Calculated properties

1. P42/nmc-phase HfO<sub>2</sub> with 12.5% La and 6.25% Si cation substitution, compensated by vacancies on 3.12% of the O sites, fully relaxed, single Hf<sub>26</sub>La<sub>4</sub>Si<sub>2</sub>O<sub>62</sub> SQS: DFT-HSE06 (remark: not checked against measurements; the tetragonal cell is distorted, and is tetragonal only on average) shortest cell edge in the pseudocubic setting 5.136 Å, intermediate pseudocubic lattice parameter 5.185 Å, length of the longest pseudocubic cell edge 5.192 Å
2. As monovacancy near the interface of HfO<sub>2</sub>-capped, Ga-terminated GaAs(001), interface 1 (HfO<sub>2</sub> on the upper cation-terminated (001) face of GaAs), 1.8 Å into GaAs, bonded to 4 Ga: HISS (remark: one site in one model; shallow levels aren't counted; the defect moves or rebonds away from this site) stable charge state at the VBM of GaAs 3 e, equilibrium charge state with E<sub>F</sub> at the conduction band edge of GaAs -3 e
3. monoclinic ZrO<sub>2</sub> [P2<sub>1</sub>/c], Nb-on-Zr substitution adjacent to a Sr-on-Zr substitution, defect charge 0, electron spin 1/2, point symmetry ~C1: r2SCAN on HSE06 geometries (remark: this charge is never the stable one) N↑ − N↓ summed over all Nb atoms 0.00 electrons, N↑ − N↓ summed over all O atoms 1.01 electrons, N↑ − N↓ summed over all Sr atoms 0.02 electrons, N↑ − N↓ summed over all Zr atoms -0.03 electrons
4. protonolysis reaction SiH<sub>2</sub>I<sub>2</sub>(g) + CH<sub>3</sub>CH(CH<sub>3</sub>)OH(g) → SiHI<sub>2</sub>OCH(CH<sub>3</sub>)<sub>2</sub>(g) + H<sub>2</sub>(g): transition-state theory with Eckart tunneling on CCSD(T)//ωB97X-D3(BJ) (remark: the same calculation in ωB97M-V missed its lab check on rates; its basis overbinds saddles with such heavy atoms, so the barrier is probably too low) log₁₀[k<sub>∞</sub>(100 °C)/(cm³ molec⁻¹ s⁻¹)] -30.8, log₁₀[k<sub>∞</sub>(200 °C)/(cm³ molec⁻¹ s⁻¹)] -27.7, log₁₀[k<sub>∞</sub>(300 °C)/(cm³ molec⁻¹ s⁻¹)] -25.6, log₁₀[k<sub>∞</sub>(400 °C)/(cm³ molec⁻¹ s⁻¹)] -24.1
5. polar orthorhombic (Pca21) Hf0.5Zr0.5O2 with Mg on 6.25% of the cation sites and Nb on 12.5% of the cation sites, stress-free, one quasi-random Hf13Zr13Nb4Mg2O64 cell, uniform polarization reversal with oxygen crossing the cation planes, through Pbcm: r2SCAN+rVV10 volume per cation site at the transition state 32.34 Å^3, computed band gap E<sub>g</sub> (at the transition state) 3.0 eV
6. a free-standing (100) film of 6 cation layers cut from polar orthorhombic (Pca21) HfO2, polar axis c, with 1 HCl taken up on each face per 25 Å² cell: one-shot HSE06 on r2SCAN+rVV10 orbitals and geometries (remark: not checked against measurements; the bare film is only metastable) [E(slab + n HCl) − E(bare slab) − n E(HCl)]/n -1.358 eV
7. (110)-oriented silicon with hydrogen surface termination outside the reaction site, band of the Si-H stretch of SiH bonded to Ge and two Si (one mode per cell) beside the reacting site before the step B2H6(g) → BH3* + BH3(g) (at two bonded surface atoms (bare Ge and bare Ge)), 1.3 nm² surface cell: DFT-PBEsol harmonic wavenumber 2061 cm^-1
8. amorphous In-Ga-Zn-O (In:Ga:Zn = 2:1:3), Zn atom (bonded to 4 O; 3.94 Å from the defect) at an O vacancy holding one H (charge -1; as H on metal; the missing O was bonded to 1 In, 1 Ga and 1 Zn; nearest metals Zn at 1.7 Å, Ga at 1.7 Å, In at 2.3 Å, In at 2.8 Å and Zn at 3.2 Å): LAK on r2SCAN geometries (remark: such values missed their lab check; a learned potential made the glass; it may ionize in a larger cell; metals trap two of the electrons, and in HSE06 such forms are almost never as stable as charge +1; the sign means little, as η is near 1) QCC C_Q for Zn-67 12.2 MHz